Computed values

initially bare Al(111), after adsorbing 10.9 Cl per nm², 0.83 nm² cell
functional: r²SCAN+rVV10
remark: a rebuilt layer, which a real surface needn't reach
mean net atomic charge (Bader) before modification, surface Al that gains 1 added Cl neighbors: 0.01 e
average Bader charge on surface Al atoms with 1 added Cl, after surface modification: 0.38 e
d<sub>bb</sub>(Al–Al), mean over intact back bonds, before modification, surface Al bonded to 1 added Cl: 2.835 Å
mean Al–Al back-bond length after modification, intact back bonds of surface Al bonded to 1 added Cl: 2.834 Å

substitutional N at the Si site 0.3 Å below the Ni/Si-terminated NiSi(111) surface, lattice constants ordered b < a < c, nitrogen displaced from the site upon relaxation
functional: r²SCAN+rVV10 on rescaled rev-vdW-DF2 geometries
remark: the same calculation in rev-vdW-DF2 missed its lab check on pure metals
reaction energy of N-for-Si substitution by NH<sub>3</sub> gas, with 3/2 H<sub>2</sub>(g) and solid Si as by-products: 1.86 eV
energy of segregation from the corresponding site 4.9 Å deep to this site (negative if favorable): -2.18 eV

one Au atom on free-standing pristine monolayer 1T-HfS2
functional: rev-vdW-DF2 on r²SCAN+rVV10 geometries
remark: the same calculation in r2SCAN+rVV10 missed its lab check; may not be converged
E<sub>sheet</sub> + E<sub>free</sub> atom − E<sub>sheet</sub>+atom at the most stable site: 1.18 eV
saddle-point energy for passing through, measured from the free-atom limit: 1.15 eV

amorphous InGaZnO<sub>4</sub> cooled from the melt at 270 K/ps, O atom (bonded to 2 In, 1 Ga and 1 Zn; 3.92 Å from the defect) at an O vacancy holding one H (charge +1; as H on metal; the missing O was bonded to 1 In and 2 Zn; nearest metals Zn at 1.8 Å, In at 2.2 Å, Zn at 2.3 Å, In at 2.8 Å and Ga at 3.1 Å)
functional: r2SCAN meta-GGA
remark: such values missed their lab check; a learned potential made the glass; includes a lasting rearrangement of the glass
NQCC C_Q for ¹⁷O: 2.43 MHz
EFG asymmetry parameter η: 0.74

amorphous 1:2:1 indium-gallium-zinc oxide, O atom (neighbours Ga at 1.80 Å (which has 4 O), In at 2.05 Å (6 O), In at 2.26 Å (5 O)), pristine structure from quench run 4, 1 eV line broadening, absolute energy scale set by the measured peak of ZnO
functional: r²SCAN with a full core hole
remark: such values missed their lab check; a learned potential made the glass
O K-edge XANES onset energy at σ = 0.25 Mb: 531.83 eV
O K-edge absorption centroid position in the 528–548 eV window: 538.26 eV
E<sub>peak</sub> (O K-edge XAS, peak 1 of 2): 535.1 eV
absorption peak position E<sub>peak</sub> at the O K edge (peak 2 of 2): 537.8 eV

SiO<sub>2</sub> [P3<sub>1</sub>21, trigonal], alpha-quartz lattice, isotropic in-plane tensile strain on (0001), stress-free in the perpendicular direction
functional: r2SCAN meta-GGA
Si-O bond length (most elongated bond) under a biaxial strain of 6%: 1.617 Å
Si-O bond length (most elongated bond) under a biaxial strain of 6.2%: 1.618 Å
Si-O bond length (most elongated bond) under a biaxial strain of 6.5%: 1.619 Å
Si-O bond length (most elongated bond) under a biaxial strain of 7%: 1.620 Å
Si-O bond length (most elongated bond) under a biaxial strain of 8%: 1.624 Å
Si-O bond length (most elongated bond) under a biaxial strain of 10%: 1.631 Å

Si [Fd-3m, cubic], slip by 1/2[1-10] on (111), shuffle-set slip, 10×10²⁰ conduction electrons per cubic centimeter
functional: PBEsol on r²SCAN geometries
remark: not checked against measurements
unstable stacking energy, atoms relaxed only perpendicular to the fault plane: 1305 mJ/m²

hydroxylated α-Al2O3(0001), with 15.3 bridging OH per nm², after adsorbing 0.7 HCl per nm², removal of one surface atom as H2O(g), 1.37 nm² cell
functional: RPBE//r²SCAN+rVV10
remark: not checked against measurements; an upper bound
E<sub>removal</sub> (easiest site found, any ligands from the surface): 0.89 eV

β-Si3N4 [P63/m], Os on Si's site, charge 0, atom: N with 2 Si at 1.71 to 1.73 Å and 1 Os at 1.86 Å, 1.9 Å from the defect
functional: HSE06 ΔSCF on r²SCAN geometries
remark: such values missed their lab check
ΔE<sub>B</sub>(N 1s) relative to the same site in the perfect lattice: 0.23 eV
N 1s XPS chemical shift vs. the mean of all nitrogen sites in the defect-free crystal: -0.07 eV

isolated neutral Mg–Tc atom pair, lowest electronic state located, positive if the negative end points away from Tc
functional: scalar-relativistic r²SCAN
μ(R = 1.1 Å): -0.43 D
μ(R = 1.2 Å): -0.21 D
μ(R = 1.3 Å): 0.02 D
μ(R = 1.4 Å): 1.34 D
μ(R = 1.5 Å): 0.47 D
μ(R = 1.6 Å): 0.37 D

Pca2₁ HfO<sub>2</sub> with 3.12% Ti on the cation sites, stress-free, one SQS (Hf<sub>31</sub>TiO<sub>64</sub>), homogeneous switching, polar layers become spacers and spacers become polar
functional: HSE06 on r²SCAN+rVV10 geometries
theoretical energy band gap (at the transition state): 5.18 eV

reaction AlCpCl* → Al(Cp)* + Cl* on Al/Ir-terminated IrAl(110)
functional: RPBE//rev-vdW-DF2
E<sub>a</sub> from the adsorbed reactant: 0.75 eV

aqueous-phase reaction between H<sub>2</sub>O and SiH<sub>4</sub> forming SiH<sub>3</sub>(OH) and H<sub>2</sub>, 1 M in pure H2O, no dissociation, no explicit solvent waters
functional: PBE0-D3(BJ)/SMD//B3LYP-D4
remark: checked against only a few measurements
Gibbs free energy change for the reaction at 25 °C: -47.9 kJ mol⁻¹

gaseous [(LiBr)2]⁻, doublet, rearranged, anion of: lithium bromide dimer
functional: ωB97X-D3(BJ)
ω_1 (harmonic, 6 modes in ascending order): 50 1/cm
ω_2 (harmonic, 6 modes in ascending order): 115 1/cm
ω_3 (harmonic, 6 modes in ascending order): 124 1/cm
ω_4 (harmonic, 6 modes in ascending order): 148 1/cm
ω_5 (harmonic, 6 modes in ascending order): 379 1/cm
ω_6 (harmonic, 6 modes in ascending order): 606 1/cm

aqueous oxidation of the Si-As bond of Si(OH)3-AsH2 (a cluster model of arsenic-doped silicon) by peracetic acid, reactants plus 3 explicit H2O, etchant conc. 1 M, multistep oxidative route
functional: LC-ωPBE-D3(BJ)/SMD//B3LYP-D4
remark: this method missed its lab check
G<sub>rel</sub> of the reactant complex (RC) at 25 °C, with the infinitely separated reactants set to zero: 20.1 kJ mol⁻¹
Gibbs energy of the first transition state relative to the separated reactants (As-O forms and O-O breaks, 25 °C): 104.2 kJ/mol
Gibbs energy of the first intermediate relative to the separated reactants (with the bond whole after the oxidant has split, 25 °C): -264.2 kJ/mol
G<sub>rel</sub>(TS2) at 25 °C (Si–O bond making, isolated reactants = 0): -246.3 kJ mol⁻¹
Gibbs energy of the second intermediate relative to the separated reactants (adduct after the oxidant has split, 25 °C): -254.4 kJ/mol
Gibbs free energy of TS3 (Si-As bond cleavage) relative to the separated reactants at 25 °C: -249.5 kJ mol⁻¹

isolated Na adatom on an unsupported 1T-SnS<sub>2</sub> monolayer
functional: HSE06 hybrid DFT
remark: such sites, shapes and spins missed their lab check
Na atom height h relative to the outer atomic plane of the sheet at charge -1: 1.55 Å
Na Bader charge, charge state -1: 0.88 e

substrate-free 1L 2H-WSe<sub>2</sub> with one K adatom
functional: r²SCAN+rVV10 with spin–orbit coupling
remark: depends on the cell's size; such values missed their lab check
(0/−1) thermodynamic transition level above the valence band edge: 1.90 eV
(0/−1) thermodynamic transition level below the conduction band edge: -0.49 eV
absolute (0/-1) transition level (vacuum level = 0): -3.19 eV

zinc-blende-type GaN alloyed with Ca and Zr at cation fractions of 16.7% and 16.7%, respectively, unstressed, disorder represented by a single Ga<sub>32</sub>Ca<sub>8</sub>Zr<sub>8</sub>N<sub>48</sub> quasirandom cell
functional: r²SCAN+rVV10
CN_eff(N): 3.6
average bond length l<sub>av</sub> of N: 2.000 Å

the fourth intermediate in the aqueous cleavage of the Si-N bond of Si(NH2)2(OH)-NHSiH3 (a cluster model of silicon nitride) by water (helped by H2SO4), 3 further explicit waters, etchant at 1 mol/L, its parts already together, associative path; at this point: adduct
functional: ωB97M-V/SMD//B3LYP-D4
Wiberg bond order between the central Si and the leaving N: 0.46
IAO atomic charge at the Si centre: 1.79 e
IAO-derived partial atomic charge on the N being displaced: -0.94 e

gaseous InBr3⁻, doublet, anion of: indium tribromide
functional: ωB97X-D3(BJ)
ω_1 (harmonic, 6 modes in ascending order): 53 1/cm
ω_2 (harmonic, 6 modes in ascending order): 54 1/cm
ω_3 (harmonic, 6 modes in ascending order): 75 1/cm
ω_4 (harmonic, 6 modes in ascending order): 198 1/cm
ω_5 (harmonic, 6 modes in ascending order): 218 1/cm
ω_6 (harmonic, 6 modes in ascending order): 218 1/cm

GaEt3 adsorbed on fluorinated bixbyite In2O3(111), with 10.1 F per nm², coverage 0.56 per nm², reacted: split into GaC4H10 (on F) and C2H5 (on O), 1 Ga-C bond opened
functional: rev-vdW-DF2//r²SCAN+rVV10
remark: not checked against measurements; electrons probably enter the slab's conduction band, so it's sensitive to the cell and method; one of several forms of this termination; other products may be lower
E<sub>ads</sub> for reactive adsorption from the gas phase (negative if exothermic): -2.58 eV

single Ni atom adsorbed on a two-monolayer pseudomorphic Ni film on Cu(111)
functional: r²SCAN+rVV10
remark: not checked against measurements; the added element's arrangement is assumed
E<sub>d</sub> (hopping, easiest direction): 0.087 eV

HI on the Al/Ni-terminated (110) surface of NiAl at an initial I coverage of 4.3 atoms nm⁻², periodic surface cell of 0.94 square nanometres
functional: optB88-vdW//rev-vdW-DF2
remark: the same calculation in rev-vdW-DF2 missed its lab check on clean surfaces; an adsorbed state may be short-lived; it binds differently on the clean surface
change in adsorption energy relative to the clean surface (positive = weaker binding): 0.11 eV

V_O at the 180° domain wall parallel to (100) in the polar orthorhombic Pca2₁ phase of ZrO<sub>2</sub>, with the tetragonal pattern reversed and the polar layers in register, charge 0, defect at (0.25, 0.75, 0.25) of the non-polar parent's cell, 3-fold O site, one defect per 51 Å² of wall, wall moving with oxygen crossing the cation plane
functional: PBEsol on r²SCAN+rVV10 geometries
remark: not checked against measurements
E<sub>b</sub> of the pristine domain wall (same wall area): 0.086 eV

bare anatase TiO<sub>2</sub>(101), reaction Ti* + HCOOH(g) → Ti(HCOO)* + H* (on O) at a top Ti atom (originally bonded to 5 O), in-plane supercell area: 1.55 nm2
functional: ωB97M-V//r²SCAN+rVV10
remark: not checked against measurements
reaction energy for uptake of the ligand: -1.35 eV

fcc Cu(111)/hcp Ru(0001) junction with 6.8 × 10¹⁴ F atoms/cm² at the interface, stacking from bottom to top, 13:12 coincidence cell, strain ≤ 1.4%, close-packed rows rotated by 16° from one crystal to the next
functional: r2SCAN meta-GGA
remark: this method missed its lab check; an idealized interface; the parted faces rebuild; a lower structure may exist
smallest work of separation among the possible fracture planes: 1.53 J m⁻²

amorphous HfO<sub>2</sub> with 6.7 OH per 100 Å² of surface, reaction O-H* + SiMe3(NMe2) → O-SiMe3* + HNMe2 (SiMe3(NMe2) = (dimethylamino)trimethylsilane), surface cell area 1.19 nm², p = 10 Pa
functional: transition-state theory on optB88-vdW//r²SCAN+rVV10
remark: r2SCAN+rVV10 missed its lab check on sticking probabilities; one patch of a glass that a learned potential made
Arrhenius activation energy for reaction from the adsorbed state (250 °C): 0.74 eV
lg(k/s⁻¹) for the reaction starting from the adsorbed state, 250 °C: 4.7
log10(k<sub>rev</sub>/s⁻¹) at 250 °C: 2.7
log10 of the reactive uptake coefficient at 250 °C: -4.6

a-InZnO (In:Zn = 5:1), Zn atom (bonded to 4 O; 3.99 Å from the defect) at an O vacancy (charge +2; the missing O was bonded to 4 In; nearest metals In at 2.1 Å, In at 2.2 Å, In at 2.4 Å, In at 2.8 Å and In at 3.6 Å)
functional: r2SCAN meta-GGA
remark: such values missed their lab check; a learned potential made the glass
nuclear quadrupole coupling constant C_Q of ⁶⁷Zn: -17.7 MHz
EFG asymmetry parameter η: 0.09

bcc Ta, point defect Cr<sub>Ta</sub>
functional: r2SCAN meta-GGA
remark: the same calculation in PBEsol missed its lab check
elastic dipole P, with P<sub>ij</sub> = P δ<sub>ij</sub> (positive for expansion of the host): -5.2 eV

aqueous cleavage of the Hf-O bond of Hf(OH)3-OY(OH)2(H2O) (a cluster model of doped or mixed HfO2) by acid hydrolysis with H3O⁺, hydrolysis in 1 M etchant with 3 extra explicit solvent waters
functional: ωB97M-V/C-PCM//B3LYP-D4
remark: this method missed its lab check; the change with temperature is unreliable; the metal has fewer neighbors than in many solids, so may react far more easily than its film; the metal may hold too few waters; ωB97M-V's barriers on metals are below measured ones; forms with a further bridge, which can be much lower, were left out
log₁₀(k<sub>TST</sub>/s⁻¹) per bond (80 °C, [etchant] = 1 M): 7.8
log₁₀(k<sub>TST</sub>/s⁻¹) per bond (160 °C, [etchant] = 1 M): 8.8

gaseous Mo(OH)3⁻, triplet, anion of: trihydroxomolybdenum
functional: ωB97X-D3(BJ)
Hirshfeld charge on Mo: 0.08 e
Hirshfeld group charge of each hydroxido ligand: -0.36 e
net Hirshfeld spin population at the Mo site: 1.88
Hirshfeld spin population on each OH ligand: 0.04

N on O's site in amorphous In-Ga-Zn oxide (In:Ga:Zn = 4:2:3), charge +1, as N bonded to an O, with O bonded to Ga at 1.86 Å, Zn at 2.26 Å, and N bonded to Zn at 1.92 Å, Ga at 1.93 Å, In at 2.29 Å
functional: r2SCAN meta-GGA
remark: a learned potential made the glass
length of the O–N bond: 1.492 Å
largest harmonic vibrational wavenumber with only the defect atoms free to move: 844 1/cm
Bader charge on that O atom: -0.88 e
Bader charge on that N atom: -0.89 e